## V5S4 (space group I4/m)
r2SCAN results
density: 5.04 g/cm³
states at Fermi level: 0.60 per eV per atom

## SbBr$_2$ (space group I4/mcm, no. 140)
r2SCAN+rVV10 results
density: 5.11 g/cm³
energy above competing phases: 128 meV/atom
cohesive energy: 2.38 eV/atom
states at Fermi level: 0.08 per eV per atom

## kesterite Ag2ZnGeS4 (space group I-4)
r2SCAN results
density: 4.66 g/cm³
energy above competing phases: -19 meV/atom
cohesive energy: 3.35 eV/atom
observed: Ag2ZnGeS4 (tetragonal): density = 4.6799 g/cm³ (calculated from X-ray lattice parameters)

## Cs$_2$GeOSe$_2$ (space group C2/m, no. 12)
r2SCAN+rVV10 results
density: 4.28 g/cm³
energy above competing phases: 25 meV/atom
cohesive energy: 3.69 eV/atom

## Na$_3$TlPt$_2$Se$_4$ (space group P2$_1$, no. 4)
r2SCAN results
density: 6.83 g/cm³
energy above competing phases: 18 meV/atom
cohesive energy: 3.50 eV/atom

## Mg$_2$PdIn$_2$ (space group P4/mmm, no. 123)
r2SCAN+rVV10 results
density: 6.34 g/cm³
energy above competing phases: 32 meV/atom
cohesive energy: 3.03 eV/atom
states at Fermi level: 0.29 per eV per atom

## ZrTi$_2$S$_6$ (space group P$\bar{3}$1m, no. 162)
r2SCAN+rVV10 results
density: 3.41 g/cm³
energy above competing phases: 18 meV/atom
cohesive energy: 5.40 eV/atom

## SrSb2O2S2 (space group P-1)
r2SCAN+rVV10 results
density: 4.91 g/cm³
energy above competing phases: 26 meV/atom
cohesive energy: 4.26 eV/atom

## HfAuGa (space group P$\bar{6}$m2, no. 187)
r2SCAN results
density: 13.63 g/cm³
energy above competing phases: -23 meV/atom
cohesive energy: 4.80 eV/atom
states at Fermi level: 0.29 per eV per atom

## PtBeZn (space group F$\bar{4}$3m, no. 216)
r2SCAN results
density: 9.86 g/cm³
energy above competing phases: 333 meV/atom
cohesive energy: 3.91 eV/atom
states at Fermi level: 0.28 per eV per atom

## BeMo$_2$O$_7$ (space group C2, no. 5)
r2SCAN results
density: 4.56 g/cm³
cohesive energy: 5.66 eV/atom

## YAs2P3 (space group P21/m)
r2SCAN results
density: 4.23 g/cm³
cohesive energy: 3.94 eV/atom

## Cu$_2$SnS$_2$ (space group P$\bar{3}$m1, no. 164)
r2SCAN results
density: 5.68 g/cm³
energy above competing phases: 126 meV/atom
cohesive energy: 3.63 eV/atom

## BiP (space group Cmc21)
LDA results
density: 8.13 g/cm³
states at Fermi level: 0.10 per eV per atom

## ZrRuAs (space group P-62m)
r2SCAN+rVV10 results
density: 9.09 g/cm³
energy above competing phases: 6 meV/atom
cohesive energy: 6.21 eV/atom
states at Fermi level: 0.78 per eV per atom

## Mg6Cd2Ga (space group P-62m)
r2SCAN results
density: 3.89 g/cm³
energy above competing phases: -3 meV/atom
cohesive energy: 1.81 eV/atom
states at Fermi level: 0.35 per eV per atom

## CsIn$_2$SnGe$_3$Te$_2$ (space group Amm2, no. 38)
PBEsol results
density: 5.44 g/cm³
states at Fermi level: 0.23 per eV per atom

## BiCl$_3$ (space group R$\bar{3}$c, no. 167)
r2SCAN results
density: 4.40 g/cm³
energy above competing phases: 9 meV/atom
cohesive energy: 2.68 eV/atom
observed: BiCl3 (phase not stated): density = 4.75 g/cm³ (298 K), cohesive energy = 2.47 eV per atom (heats of formation)

## Ti$_4$CuH$_5$ (space group I$\bar{4}$m2, no. 119)
r2SCAN results
density: 4.72 g/cm³
energy above competing phases: 33 meV/atom
cohesive energy: 3.84 eV/atom
states at Fermi level: 0.44 per eV per atom

## LiBa2AgAs2 (space group P-6m2)
PBE results
density: 5.35 g/cm³
energy above competing phases: 1 meV/atom
cohesive energy: 3.21 eV/atom

## LiCaAl (space group Imma, no. 74)
r2SCAN results
density: 1.78 g/cm³
energy above competing phases: 6 meV/atom
cohesive energy: 2.61 eV/atom
states at Fermi level: 0.46 per eV per atom

## Pb$_2$ZrTiO$_6$ (space group Cm, no. 8)
r2SCAN+rVV10 results
density: 7.92 g/cm³
energy above competing phases: 26 meV/atom
cohesive energy: 6.09 eV/atom

## CaAs$_2$O$_6$ (space group P$\bar{3}$1m, no. 162)
r2SCAN results
density: 4.59 g/cm³
energy above competing phases: -78 meV/atom
cohesive energy: 4.70 eV/atom

## InNb$_2$NCl$_2$ (space group P$\bar{3}$m1, no. 164)
PBEsol results
density: 5.47 g/cm³
states at Fermi level: 0.65 per eV per atom

## Tl2Te3 (space group Cc)
r2SCAN+rVV10 results
density: 7.53 g/cm³
energy above competing phases: 43 meV/atom
cohesive energy: 2.62 eV/atom
observed: density = 7.988 g/cm³ (monoclinic, X-ray density, X-ray diffraction)

## Sr$_2$ScO$_3$Cl (space group I4mm, no. 107)
r2SCAN results
density: 3.99 g/cm³
energy above competing phases: 88 meV/atom
cohesive energy: 5.73 eV/atom

## Tl2ZnBr4 (space group P21)
r2SCAN results
density: 5.59 g/cm³
cohesive energy: 2.60 eV/atom

## MgSbS$_2$Br (space group C2/m, no. 12)
rev-vdW-DF2 results
density: 4.13 g/cm³
energy above competing phases: -25 meV/atom

## CsCaTaO₄ (space group P2₁/m)
r2SCAN results
density: 6.17 g/cm³
energy above competing phases: 48 meV/atom
cohesive energy: 6.11 eV/atom

## LaNi$_2$Si$_2$ (space group I4/mmm, no. 139)
r2SCAN results
density: 6.37 g/cm³
cohesive energy: 5.29 eV/atom
states at Fermi level: 0.71 per eV per atom

## Th$_3$CSb (space group Cmcm, no. 63)
r2SCAN results
density: 10.51 g/cm³
energy above competing phases: 16 meV/atom
cohesive energy: 6.25 eV/atom
states at Fermi level: 0.73 per eV per atom

## Nb$_4$RuSb$_4$ (space group I4/m, no. 87)
PBEsol results
density: 8.61 g/cm³
states at Fermi level: 0.68 per eV per atom